Simulation summary

- interstitial O near the interface of amorphous Al2O3 on amorphous SiO2, 5.5 Å into the amorphous Al2O3 from interface 2, bonded to 1 O at charge +2, bonded to 2 Al at charge -2: HSE06 (remark: one site in one model; includes a wider rearrangement of the stack; the defect moves or rebonds away from this site; not converged with the cell's size; its depth differs with its charge; this method missed its lab check) E(0/-2) − EV, with EV of amorphous Al2O3 2.40 eV, conduction band minimum of amorphous Al2O3 minus the (0/-2) charge transition level 3.04 eV, E(0/-2) − EV, with EV of amorphous SiO2 2.89 eV, conduction band minimum of amorphous SiO2 minus the (0/-2) charge transition level 4.58 eV